Calculated properties

Ta3Ni2Si (Fd-3m)
functional: r2SCAN
colour CIELAB (L*): 78
colour CIELAB (a*): 2
colour CIELAB (b*): 2
colour CIELAB (C*): 3

monoclinic Cu1 Mg1 Sb1 Se3 (P21/m)
functional: r2SCAN
colour CIELAB (L*): 71
colour CIELAB (a*): -3
colour CIELAB (b*): -4
colour CIELAB (C*): 5

rhombohedral Ni2 Pd1 Sc4 (R-3m)
functional: r2SCAN
colour CIELAB (L*): 71
colour CIELAB (a*): 5
colour CIELAB (b*): 1
colour CIELAB (C*): 5

Hf9In2Ga (P4/mmm)
functional: r2SCAN
colour CIELAB (L*): 81
colour CIELAB (a*): 3
colour CIELAB (b*): 5
colour CIELAB (C*): 6

hexagonal N2 S1 Sn1 Zr4 (P-6m2)
functional: r2SCAN
colour CIELAB (L*): 79
colour CIELAB (a*): 1
colour CIELAB (b*): 2
colour CIELAB (C*): 2

orthorhombic In3 Y2 Zn3 (Pmmm)
functional: r2SCAN
colour CIELAB (L*): 87
colour CIELAB (a*): -1
colour CIELAB (b*): 1
colour CIELAB (C*): 1

rhombohedral Ir1 La6 Rh2 Ru1 (R3)
functional: r2SCAN
colour CIELAB (L*): 76
colour CIELAB (a*): 0.00
colour CIELAB (b*): -1
colour CIELAB (C*): 1

tetragonal In2 Pt9 Zn1 (P4/mmm)
functional: r2SCAN
colour CIELAB (L*): 86
colour CIELAB (a*): -6
colour CIELAB (b*): 7
colour CIELAB (C*): 9